{"formula": "Ni2Si", "case": "slab cut parallel to the (100) plane, thickness t ≈ 8 Å", "xc": "HSE06", "density of states N(E) averaged over approximately E_F ± 0.2 eV [states/eV per atom]": 0.183}
{"formula": "Ti5Zn4Al", "sg": "P4/mmm", "case": "(110) surface, 7.9 Å film", "xc": "PBEsol", "density of states N(E) averaged over approximately E_F ± 0.2 eV [states/eV per atom]": 1.129, "spin polarization P close to the Fermi level [%]": -1.47, "highest spin moment of any atom [μB]": 0.942}
{"formula": "AgCrTe2", "sg": "R-3m", "xc": "r2SCAN+rVV10", "density of states N(E) averaged over approximately E_F ± 0.2 eV [states/eV per atom]": 0.095, "spin polarization P close to the Fermi level [%]": 86.44, "highest spin moment of any atom [μB]": 3.278}
{"formula": "Fe2Co3Ni4(1 0 0)", "sg": "C2/m", "case": "t_film = 10.0 Å", "xc": "r2SCAN+rVV10", "density of states N(E) averaged over approximately E_F ± 0.2 eV [states/eV per atom]": 0.715, "spin polarization P close to the Fermi level [%]": -62.56, "highest spin moment of any atom [μB]": 3.063}
{"formula": "EuCdSn(10-10)", "sg": "P63mc", "case": "t_film = 8.5 Å", "xc": "PBEsol", "remark": "doubtful", "density of states N(E) averaged over approximately E_F ± 0.2 eV [states/eV per atom]": 1.677}
{"formula": "PdSnSe2", "case": "slab cut parallel to the (11-20) plane, ca. 8 Å thick, in the ordered crystal's own setting, outermost Sn sites occupied by Ge", "xc": "PBEsol", "density of states N(E) averaged over approximately E_F ± 0.2 eV [states/eV per atom]": 0.601}
{"formula": "Mg6In2Ga(10-10)", "sg": "P-62m", "case": "t_film = 20.8 Å", "xc": "r2SCAN+SOC", "remark": "doubtful: the k-mesh, or the interpolation on it, may be too coarse", "density of states N(E) averaged over approximately E_F ± 0.2 eV [states/eV per atom]": 0.291}
{"formula": "YbNi2P2", "sg": "I4/mmm", "xc": "MS-PBEl", "density of states N(E) averaged over approximately E_F ± 0.2 eV [states/eV per atom]": 0.420}